According to r2SCAN+U, Sr2MnTiO6 (space group P4/mmm) has a D_calc of 5.42 g/cc and an energy relative to the most stable decomposition products of 21 meV per atom. According to r2SCAN+rVV10, KAs4O6(N3) (space group #191) has a D_calc of 3.62 g/cc, an energy relative to the most stable decomposition products of 93 meV per atom and a cohesive energy of the solid of 4.21 eV atom⁻¹. According to r2SCAN+U, Li2Co3F8 (space group #212) has a D_calc of 3.78 g/cc and an energy relative to the most stable decomposition products of 39 meV per atom. At the PBE level, Ti2NiAs (space group #160) shows a D_calc of 5.95 g/cc, an energy relative to the most stable decomposition products of 407 meV per atom, a cohesive energy of the solid of 4.92 eV atom⁻¹ and a density of states at the Fermi energy of 0.47 per eV per atom. According to r2SCAN, V2H (space group #141) has a D_calc of 6.00 g/cc, an energy relative to the most stable decomposition products of 9 meV per atom, a cohesive energy of the solid of 4.07 eV atom⁻¹ and a density of states at the Fermi energy of 0.71 per eV per atom. At the r2SCAN+rVV10 level, Na2ZnSiSe4 (space group #82) shows a D_calc of 3.78 g/cc, an energy relative to the most stable decomposition products of 24 meV per atom and a cohesive energy of the solid of 3.38 eV atom⁻¹. At the r2SCAN level, K7Ni2Cl4F7 (space group #139) shows a D_calc of 2.74 g/cc, an energy relative to the most stable decomposition products of 35 meV per atom and a cohesive energy of the solid of 3.81 eV atom⁻¹. According to r2SCAN+rVV10, PbU2O4Cl4 (space group #12) has a D_calc of 6.16 g/cc, an energy relative to the most stable decomposition products of 26 meV per atom and a cohesive energy of the solid of 5.51 eV atom⁻¹. According to r2SCAN+U, Rb2Ti2O5 (space group #12) has a D_calc of 3.84 g/cc and an energy relative to the most stable decomposition products of -14 meV per atom. At the r2SCAN+rVV10 level, Cs3BP2 (space group #166) shows a D_calc of 3.80 g/cc, an energy relative to the most stable decomposition products of 14 meV per atom and a cohesive energy of the solid of 3.20 eV atom⁻¹. Experiment gives Cs3BP2 (monoclinic) a density of 3.548 g/cm³ (single crystal, X-ray density). At the r2SCAN level, Ra2SrMoO6 (space group #148) shows a D_calc of 7.44 g/cc and a cohesive energy of the solid of 5.56 eV atom⁻¹. At the r2SCAN level, double perovskite Ba2MgWO6 (space group #225) shows a D_calc of 7.20 g/cc, an energy relative to the most stable decomposition products of -54 meV per atom and a cohesive energy of the solid of 6.09 eV atom⁻¹.